DFT results

| crystal | space group | system | theory | remark | result |
|---|---|---|---|---|---|
| Pd4SiGe3 | I4mm | - | PBE | - | volume 15.7 Å³ per atom |
| Sn₄S₂TeSe | - | two-dimensional crystal | PBEsol | - | ionization potential 4.22 eV |
| Au₃Bi | Pmmn, orthorhombic | (100) slab, 4.6 Å thick film | MS2 | doubtful | density of states within about 0.2 eV of the Fermi level 0.318 states/eV per atom |
| InGa₂Sb₃ | Imm2, orthorhombic | (010) slab, 20.2 Å thick film | PBE+D3(BJ) | doubtful: it includes the strain energy of another functional's geometry | surface energy 0.62 J/m² |
| InGa₃Al₂N₆ | P3m1, trigonal | neutral vacancy on the N sublattice (site 4 of 6), supercell size: 36 atoms | PBE | doubtful | net spin moment of the cell 0.125 μB; largest spin moment on one atom 0.016 μB |
| YSc₄N₅ | R3̄m, rhombohedral | N-site Si (site 1 of 3), 1-in-15 replacement | RPBE | doubtful: it includes the strain energy of another functional's geometry | substitution energy 6.28 eV |
| SnSTe | P3m1, trigonal | two-dimensional crystal, 3L | PBE+D3(BJ) | - | density of states within about 0.2 eV of the Fermi level 0.358 states/eV per atom |
| Sc₄O₃Se₂S | C2, monoclinic | (100) slab, 4.4 Å thick film | LDA | - | ionization potential 5.56 eV |
| SnGe₂Se₂Te | P3m1, trigonal | - | HSEsol | - | calculated smallest direct gap 0.644 eV |
| 3R-MoSe2 | R3m | sheet, 2 layers | r2SCAN+rVV10 | - | hole mass (harmonic mean over directions) 1.418 m_e |
| Sb₂SeTe₂ | - | neutral Te antisite on the Se site in a sheet, 35-atom supercell, elemental reference states | LDA | - | formation energy 0.12 eV |
| Ga₂TeSe | R3m, rhombohedral | two-dimensional crystal, 3L | PBE+D3(BJ) | - | mean distance to the nearest neighbour 2.514 Å; height between the outermost atoms 21.14 Å; mean spacing of the layers 8.122 Å |